{"compound": "ZrTaN3", "space_group": "Pnma", "system": "point defect Ru(Ta), site fraction 1/8", "method": "r2SCAN", "energy of substitution [eV]": 5.40}
{"compound": "CaNi4B", "space_group": "P6/mmm", "system": "Ga substituting for B, 1 in 6", "method": "HISS", "N(E) within ~0.4 eV of E_F [states/eV per atom]": 0.307}
{"compound": "FeCo5Ni2", "space_group": "I4/mmm", "system": "(100) surface, 3.5 Å film", "method": "PBEsol+SOC", "magnetic moment [μ_B/atom]": 1.69}
{"compound": "Zr2ZnO", "space_group": "Cmcm", "method": "LDA", "N(E) within ~0.4 eV of E_F [states/eV per atom]": 0.520}
{"compound": "Pt2Pd8Sn", "space_group": "C2/m", "method": "r²SCAN+rVV10", "formation energy [eV/atom]": -0.22}
{"compound": "V7Ru", "space_group": "Im-3m", "system": "neutral vanadium on the Ru site, Ru-rich limit, 32-atom supercell", "method": "optB88-vdW", "remark": "doubtful: it includes the strain energy of another functional's geometry", "energy of formation [eV]": 1.35}
{"compound": "Mn2CrGeN (100)", "space_group": "I4/mcm", "system": "film thickness 10.3 Å", "method": "PBEsol", "remark": "doubtful", "N(E) within ~0.2 eV of E_F [states/eV per atom]": 0.622, "spin polarisation in the vicinity of the Fermi level [%]": -26.42, "largest local magnetic moment (spin contribution) [μB]": 2.661}
{"compound": "Ru4Rh3 (0001)", "space_group": "P63/m", "system": "film thickness 4.3 Å", "method": "PET-OMat-S (machine-learned potential)", "γ_surf [J m⁻²]": 2.32}
{"compound": "Ba8Pd3Cu", "space_group": "R-3m", "system": "Pt substituting for Pd, 1 in 6", "method": "r²SCAN+D3(BJ)-ATM", "remark": "doubtful: it includes the strain energy of another functional's geometry", "energy of substitution [eV]": -0.83}
{"compound": "ScZr4N5 (110)", "space_group": "I4/m", "system": "film thickness 5.1 Å", "method": "r²SCAN+SOC", "remark": "doubtful", "work function φ [eV]": 2.32}
{"compound": "Ga3Al2P5", "space_group": "Imm2", "method": "HSE06", "lattice parameter along the a axis [Å]": 3.871, "cell length b [Å]": 19.34, "c-axis lattice parameter [Å]": 5.466, "density [g/cm^3]": 3.392, "mean nearest-neighbour distance [Å]": 2.367, "minimum distance between any two atoms [Å]": 2.367}
{"compound": "8H-CdI2", "space_group": "P3m1", "method": "r²SCAN+D3(BJ)", "calculated widest band gap in the vicinity of the Fermi level [eV]": 2.734, "calculated HOMO-LUMO energy gap ΔE_HL [eV]": 2.734, "observed": "CdI2 (phase not stated): band gap 3.5 eV"}
{"compound": "InGa3N4", "space_group": "P-4m2", "system": "neutral In vacancy, 32-atom cell, from the pure elements", "method": "MACE-MPA-0 (machine-learned potential)", "energy of formation [eV]": 4.95}
{"compound": "Cs3Ag3P2", "space_group": "R-3m", "system": "point defect V(Cs)^{0} (14-fold site), 32-atom host supercell", "method": "r2SCAN", "average outward relaxation of the first-neighbor shell around the defect [Å]": -0.145, "maximum host-atom displacement [Å]": 0.794}
{"compound": "SrCaSi", "space_group": "F-43m", "system": "(110) surface, 12.9 Å film", "method": "rSCAN", "E_vac − E_CBM [eV]": 2.83}
{"compound": "Ca4AlGa3O10", "space_group": "C2", "method": "PBEsol", "effective mass of electrons [m_e]": 0.37}
{"compound": "Sr2Bi3", "space_group": "Pnna", "system": "point defect O(i)^{0}, Bi-rich limit, 40-atom supercell", "method": "r2SCAN", "energy of formation [eV]": -2.62}
{"compound": "Ba2Sr3InGa5", "space_group": "P-6m2", "system": "point defect Zn(Ga) (3-fold site), site fraction 1/20", "method": "HSE06", "remark": "doubtful: it includes the strain energy of another functional's geometry", "energy of substitution [eV]": 0.43}
{"compound": "FrAgSnCl4F2", "space_group": "C2", "method": "HISS", "calculated band gap [eV]": 4.76}
{"compound": "GaAlP2", "space_group": "Pmm2", "system": "point defect P(Al)^{0} (site 1 of 2), 48-atom supercell, referenced to the pure elements", "method": "r²SCAN+rVV10", "energy of formation [eV]": 3.46}
{"compound": "InSbS4", "space_group": "P2/m", "system": "nanosheet, 3-layer-thick film", "method": "rev-vdW-DF2", "cleavage energy [J m⁻²]": 0.31}
{"compound": "La2NSeF", "space_group": "C2/m", "method": "r2SCAN", "atomic volume [Å3/atom]": 22.1}
{"compound": "Hf4NbC5", "space_group": "R-3m", "system": "point defect N(C) (site 3 of 3), site fraction 1/20", "method": "PBEsol", "energy of substitution [eV]": -1.59}
{"compound": "Pb3SnS4", "space_group": "R-3m", "system": "point defect V(Sn)^{0}, 32-atom supercell, referenced to the pure elements", "method": "r2SCAN", "energy of formation [eV]": 1.50}
{"compound": "HgCr2O4", "space_group": "I41/amd", "system": "point defect V(Hg)^{0}, 28-atom host supercell", "method": "r2SCAN", "total spin moment per cell [μB]": 0.000, "largest local magnetic moment (spin contribution) [μB]": 2.422}
{"compound": "AcRhH6", "space_group": "R-3m", "system": "point defect Co(Rh), site fraction 1/4", "method": "r2SCAN", "lattice parameter along the a axis [Å]": 4.777, "c-axis lattice parameter [Å]": 12.03, "doped-site bond distance d_avg, averaged over the 6 nearest neighbours [Å]": 1.526, "change in average atomic volume [%]": -2.024}
{"compound": "KRbSn2S3", "space_group": "R-3m", "method": "r2SCAN", "remark": "doubtful", "harmonic mean of the directional hole effective masses [m_e]": 0.345}
{"compound": "orthorhombic KNbO3", "system": "point defect Ge(Nb), site fraction 1/8", "method": "HSE06", "largest local magnetic moment (spin contribution) [μB]": 0.176}
{"compound": "Bi2S3", "space_group": "P-1", "system": "point defect Ti(Bi) (site 2 of 3), site fraction 1/12", "method": "PBEsol", "remark": "doubtful: the moment doesn't fit the electron count, so bands are partly filled on this k-mesh", "total spin moment per cell [μB]": 0.776, "largest local magnetic moment (spin contribution) [μB]": 0.517}
{"compound": "Hf2Ti4In3", "space_group": "C2/m", "system": "point defect Hf(In)^{0} (next to 4 Hf, 2 In and 6 Ti), 27-atom supercell, referenced to the pure elements", "method": "PBEsol", "energy of formation [eV]": 0.78}
{"compound": "HgZn2S2Se (11-20)", "space_group": "P3m1", "system": "film thickness 4.0 Å", "method": "HISS+SOC", "E_vac − E_CBM [eV]": 3.42}
{"compound": "beta-NaFeO2-type LiInS2 (100)", "system": "film thickness 6.9 Å", "method": "r²SCAN+D3(BJ)-ATM", "γ_surf [J m⁻²]": 0.64}